DFT results

When Ca$_2$PI (space group P3m1, trigonal) is calculated with GGA-PBEsol, the softest optical mode frequency at q = 0 (negative if unstable) is 61.05 cm^-1, the direction-averaged optical dielectric constant is 5.385, the zero-frequency electronic refractive index (directional average) is 2.321 and the birefringence Δn (n$_e$ − n$_o$) is -0.122.
When Sn$_5$Te$_6$ (space group R$\bar{3}$m, rhombohedral) is calculated with rev-vdW-DF2, the DOS within ~0.4 eV of E$_F$ is 0.482 states/eV per atom.
We ran mBEEF on Pt2Cu3 (space group I4/mmm) and found that its atomic volume is 13 Å^3/atom.
When U$_2$NiZnSn$_2$ (space group P$\bar{6}$m2, hexagonal) (+3% biaxial strain in the (0001) plane) is calculated with r²SCAN, the atomic volume is 21 Å^3/atom.